Task: estimate the r2SCAN+rVV10 result for Au3 Rb1 S2 in Cmcm, #63.
Answer: average volume per atom 28.9 Å³/atom